DFT results

| Formula | Space group | System | Method | N(E) within ~0.4 eV of EF [states/eV per atom] |
|---|---|---|---|---|
| InNbSe2Te2 | P2/m, monoclinic | I substitutional on Te, x_I = 25% | PBE+D3(BJ) | 0.448 |